Simulation summary

Within r²SCAN+rVV10, a shorted capacitor of polar (Pca21) Hf0.5Zr0.5O2 (111) between Pt(111) electrodes (6 cation planes thick, ordered alloy, fcc Pt strained to fit the film, abrupt single-domain model, polarization counted from cubic fluorite, with 1/2 N added for each outermost cation at its top interface, polarized away from the top interface) (remark: the same calculation in HSE06 missed its lab check; an electrode reconstructed) is found to have an E<sub>C</sub> − E<sub>F</sub> at the interface that the polarisation points away from of 2.84 eV, an electron SBH at the interface on the head side of the polarization vector of 2.41 eV, a hole barrier Φ<sub>h</sub> at the interface with negative bound polarization charge of 1.71 eV and a Schottky barrier for holes Φ<sub>Bp</sub> (P toward the contact) of 2.14 eV.
Within LDA on r²SCAN+rVV10 geometries, a capacitor at V = 0 (film: wurtzite Al<sub>0.86</sub>B<sub>0.14</sub>N (0001), both electrodes: TiN (111) with Ti termination) (8 cation planes thick, ordered alloy with zigzag chains of the rarer cation, rock-salt TiN strained to fit the film, single domain) (remark: the same calculation in HSE06 missed its lab check; an interface reacted) is found to have an E<sub>C</sub> − E<sub>F</sub> at the interface that the polarisation points away from of 1.64 eV, an electron SBH at the interface on the head side of the polarization vector of 2.02 eV, a hole barrier Φ<sub>h</sub> at the interface with negative bound polarization charge of 2.90 eV and a Schottky barrier for holes Φ<sub>Bp</sub> (P toward the contact) of 2.53 eV.
Within LDA on r²SCAN+rVV10 geometries, a short-circuited capacitor of tetragonal P4mm BaTiO<sub>3</sub> (001) between a SrO-terminated SrRuO<sub>3</sub>(001) bottom electrode and a SrO-terminated SrMoO<sub>3</sub>(001) top electrode (17 cation planes thick, ending in TiO2, cubic perovskite SrRuO3 and cubic perovskite SrMoO3 strained to fit the film, abrupt single-domain model, polarized away from the top interface, reached by spontaneous reversal from the opposite polarity) (remark: the same calculation in HSE06 missed its lab check; sensitive to the k-mesh; sensitive to spin; a band edge is near the Fermi level in r2SCAN+rVV10, so carriers may spill into the film) is found to have an E<sub>C</sub> − E<sub>F</sub> at the interface that the polarisation points away from of 0.24 eV, an electron SBH at the interface on the head side of the polarization vector of -0.02 eV, a hole barrier Φ<sub>h</sub> at the interface with negative bound polarization charge of 1.54 eV and a Schottky barrier for holes Φ<sub>Bp</sub> (P toward the contact) of 1.79 eV.
Within RPBE on r²SCAN+rVV10 geometries, a shorted capacitor of wurtzite Al0.67Sc0.33N (0001) on Pt(111) and under Pd(111) (8 cation planes thick, ordered alloy with zigzag chains of the rarer cation, fcc Pt and fcc Pd strained to fit the film, abrupt single-domain model, polarized toward the top interface) (remark: the same calculation in HSE06 missed its lab check) is found to have an E<sub>C</sub> − E<sub>F</sub> at the interface that the polarisation points away from of 1.60 eV, an electron SBH at the interface on the head side of the polarization vector of 1.60 eV, a hole barrier Φ<sub>h</sub> at the interface with negative bound polarization charge of 1.32 eV and a Schottky barrier for holes Φ<sub>Bp</sub> (P toward the contact) of 1.33 eV.
a ferroelectric o-phase (Pca21) Hf<sub>0.5</sub>Zr<sub>0.5</sub>O<sub>2</sub> (001) layer between two grounded Ti-terminated TiN (111) contacts (8 cation planes thick, ordered alloy, rock-salt TiN strained to fit the film, single domain, polarization counted from cubic fluorite, with Ge in place of all the outermost cations at its top interface, polarized away from the top interface) was studied in PBEsol with a finer k-mesh on r²SCAN+rVV10 geometries (remark: the same calculation in HSE06 missed its lab check; an interface reacted; the film became distorted at an interface), where its E<sub>C</sub> − E<sub>F</sub> at the interface that the polarisation points away from equals 2.10 eV, its electron SBH at the interface on the head side of the polarization vector equals 0.37 eV, its hole barrier Φ<sub>h</sub> at the interface with negative bound polarization charge equals 1.97 eV and its Schottky barrier for holes Φ<sub>Bp</sub> (P toward the contact) equals 3.70 eV.
Within PBEsol with a finer k-mesh on r²SCAN+rVV10 geometries, a shorted capacitor of polar (Pca21) Hf0.5Zr0.5O2 (001) between O-ended IrO2(100) electrodes (10 cation planes thick, ordered alloy, rutile IrO2 strained to fit the film, abrupt single-domain model, polarization counted from cubic fluorite) (remark: the same calculation in HSE06 missed its lab check; the film became distorted at an interface) is found to have an E<sub>C</sub> − E<sub>F</sub> at the interface that the polarisation points away from of 3.14 eV, an electron SBH at the interface on the head side of the polarization vector of 1.27 eV, a hole barrier Φ<sub>h</sub> at the interface with negative bound polarization charge of 0.87 eV and a Schottky barrier for holes Φ<sub>Bp</sub> (P toward the contact) of 2.75 eV.
Within PBEsol with a finer k-mesh on r²SCAN+rVV10 geometries, a shorted capacitor of wurtzite Al<sub>0.67</sub>Sc<sub>0.33</sub>N (0001) on Mo(110) and under Al(111) (8 cation planes thick, ordered alloy with zigzag chains of the rarer cation, bcc Mo and fcc Al strained to fit the film, abrupt single-domain model, polarized toward the top interface) (remark: the same calculation in HSE06 missed its lab check) is found to have an E<sub>C</sub> − E<sub>F</sub> at the interface that the polarisation points away from of 0.79 eV, an electron SBH at the interface on the head side of the polarization vector of 0.84 eV, a hole barrier Φ<sub>h</sub> at the interface with negative bound polarization charge of 2.03 eV and a Schottky barrier for holes Φ<sub>Bp</sub> (P toward the contact) of 1.98 eV.
Within PBEsol on r²SCAN+rVV10 geometries, a shorted capacitor of wurtzite Al0.67Sc0.33N (0001) on Al(111) and under Ru(0001) (8 cation planes thick, ordered alloy with zigzag chains of the rarer cation, fcc Al and hcp Ru strained to fit the film, abrupt single-domain model, polarized toward the top interface) (remark: the same calculation in HSE06 missed its lab check; an electrode reconstructed) is found to have an E<sub>C</sub> − E<sub>F</sub> at the interface that the polarisation points away from of 0.86 eV, an electron SBH at the interface on the head side of the polarization vector of 1.56 eV, a hole barrier Φ<sub>h</sub> at the interface with negative bound polarization charge of 2.10 eV and a Schottky barrier for holes Φ<sub>Bp</sub> (P toward the contact) of 1.40 eV.
Within LDA on r²SCAN+rVV10 geometries, a wurtzite Al<sub>0.86</sub>B<sub>0.14</sub>N(0001) thin-film capacitor with its top and bottom Rh(111) electrodes shorted together (8 cation planes thick, ordered alloy with zigzag chains of the rarer cation, fcc Rh strained to fit the film, abrupt single-domain model) (remark: the same calculation in HSE06 missed its lab check) is found to have an E<sub>C</sub> − E<sub>F</sub> at the interface that the polarisation points away from of 3.29 eV, an electron SBH at the interface on the head side of the polarization vector of 2.47 eV, a hole barrier Φ<sub>h</sub> at the interface with negative bound polarization charge of 1.18 eV and a Schottky barrier for holes Φ<sub>Bp</sub> (P toward the contact) of 2.00 eV.
a shorted capacitor of polar (Pca21) Hf0.5Zr0.5O2 (001) between W(110) electrodes (8 cation planes thick, ordered alloy, bcc W strained to fit the film, abrupt single-domain model, polarization counted from cubic fluorite, with Ta in place of the metal of the electrode's first plane at its top interface, polarized toward the top interface) was studied in PBEsol on r²SCAN+rVV10 geometries (remark: the same calculation in HSE06 missed its lab check), where its E<sub>C</sub> − E<sub>F</sub> at the interface that the polarisation points away from equals 1.25 eV, its electron SBH at the interface on the head side of the polarization vector equals 1.20 eV, its hole barrier Φ<sub>h</sub> at the interface with negative bound polarization charge equals 2.79 eV and its Schottky barrier for holes Φ<sub>Bp</sub> (P toward the contact) equals 2.84 eV.
a PbZr<sub>0.5</sub>Ti<sub>0.5</sub>O<sub>3</sub>(001) thin-film capacitor (polar tetragonal P4mm phase) with TiC(001) electrodes at zero bias (short circuit) (16 cation planes thick, ending in (Zr,Ti)O2 below and PbO above, ordered alloy, rock-salt TiC strained to fit the film, abrupt single-domain model, polarized toward the top interface) was studied in TASK on r²SCAN+rVV10 geometries (remark: the same calculation in HSE06 missed its lab check; the electrode is strained by up to 7.7%; carriers spilled into the film in r2SCAN+rVV10, so barriers and fields reflect a pinned band edge, not the interface), where its E<sub>C</sub> − E<sub>F</sub> at the interface that the polarisation points away from equals 1.23 eV, its electron SBH at the interface on the head side of the polarization vector equals -0.26 eV, its hole barrier Φ<sub>h</sub> at the interface with negative bound polarization charge equals 2.20 eV and its Schottky barrier for holes Φ<sub>Bp</sub> (P toward the contact) equals 3.68 eV.
Within PBEsol on r²SCAN+rVV10 geometries, a polar orthorhombic Hf<sub>0.5</sub>Zr<sub>0.5</sub>O<sub>2</sub>(111) thin film (space group Pca2_1) with rhodium (111) top and bottom electrodes shorted together (6 cation planes thick, ordered alloy, fcc Rh strained to fit the film, abrupt single-domain model, polarization counted from cubic fluorite, with 1/2 H added for each outermost cation at its top interface, polarized toward the top interface) (remark: the same calculation in HSE06 missed its lab check) is found to have an E<sub>C</sub> − E<sub>F</sub> at the interface that the polarisation points away from of 1.80 eV, an electron SBH at the interface on the head side of the polarization vector of 1.88 eV, a hole barrier Φ<sub>h</sub> at the interface with negative bound polarization charge of 2.23 eV and a Schottky barrier for holes Φ<sub>Bp</sub> (P toward the contact) of 2.14 eV.
a short-circuited CoSi<sub>2</sub>(110)/Hf<sub>0.5</sub>Zr<sub>0.5</sub>O<sub>2</sub>(001)/CoSi<sub>2</sub>(110) capacitor with a ferroelectric Pca2_1 film (8 cation planes thick, ordered alloy, fluorite-type CoSi2 strained to fit the film, abrupt single-domain model, polarization counted from cubic fluorite) was studied in HSE06 band edges on the r²SCAN+rVV10 line-up (remark: this method missed its lab check), where its electron SBH at the interface on the head side of the polarization vector equals 2.41 eV.
Within r²SCAN+rVV10, a shorted capacitor of polar (Pca21) Hf0.5Zr0.5O2 (001) between Ta-ended TaN(111) electrodes (8 cation planes thick, ordered alloy, rock-salt TaN strained to fit the film, abrupt single-domain model, polarization counted from cubic fluorite, with 1/2 O added and 1/2 H added for each outermost cation at its top interface, polarized away from the top interface) (remark: the same calculation in HSE06 missed its lab check; an electrode reconstructed) is found to have an E<sub>C</sub> − E<sub>F</sub> at the interface that the polarisation points away from of 0.28 eV, an electron SBH at the interface on the head side of the polarization vector of 1.78 eV, a hole barrier Φ<sub>h</sub> at the interface with negative bound polarization charge of 4.35 eV and a Schottky barrier for holes Φ<sub>Bp</sub> (P toward the contact) of 2.85 eV.
a wurtzite AlN(0001) thin-film capacitor with its top and bottom V(111) electrodes shorted together (8 cation planes thick, bcc V strained to fit the film, abrupt single-domain model) was studied in r²SCAN+rVV10 (remark: the same calculation in HSE06 missed its lab check; an electrode reconstructed), where its E<sub>C</sub> − E<sub>F</sub> at the interface that the polarisation points away from equals 2.63 eV, its electron SBH at the interface on the head side of the polarization vector equals 2.39 eV, its hole barrier Φ<sub>h</sub> at the interface with negative bound polarization charge equals 2.29 eV and its Schottky barrier for holes Φ<sub>Bp</sub> (P toward the contact) equals 2.53 eV.
a shorted capacitor of tetragonal (P4mm) PbZr0.5Ti0.5O3 (001) between Rh(001) electrodes (16 cation planes thick, ending in (Zr,Ti)O2 below and PbO above, ordered alloy, fcc Rh strained to fit the film, single domain, polarized away from the top interface) was studied in RPBE on r²SCAN+rVV10 geometries (remark: the same calculation in HSE06 missed its lab check; the electrode is strained by up to 6.0%; an interface reacted), where its E<sub>C</sub> − E<sub>F</sub> at the interface that the polarisation points away from equals 1.05 eV, its electron SBH at the interface on the head side of the polarization vector equals 0.62 eV, its hole barrier Φ<sub>h</sub> at the interface with negative bound polarization charge equals 1.44 eV and its Schottky barrier for holes Φ<sub>Bp</sub> (P toward the contact) equals 1.87 eV.